crystal	case	method	remark	quadrupole coupling C_Q of ⁶⁷Zn [MHz]
low-density a-InGaZnO4 model with ρ = 4.75 g·cm⁻³	Zn atom (bonded to 4 O and 1 H; to 4 O without the defect; 2.13 Å from the defect) at interstitial H (charge -1; as H on metal; nearest metals Zn at 1.6 Å, In at 2.1 Å, Zn at 2.1 Å, Ga at 3.0 Å and In at 3.2 Å)	LAK on r²SCAN geometries	such values missed their lab check; a learned potential made the glass; usually not the lowest form at this charge	42.5